First-principles data

| Crystal | System | Theory | Germanium-73 quadrupole coupling constant (QCC) [MHz] | Voronoi spin population of the atom [electrons] |
|---|---|---|---|---|
| argutite (germanium oxide) | Ir_Ge defect, charge 0, spin 1/2, about D2h symmetry, nucleus: Ge with 6 O at 1.86 to 1.92 Å, 2.92 Å from the atom with the most spin, mean of 2 alike | PBEsol on HSE06 geometries | -20.5 | -0.001 |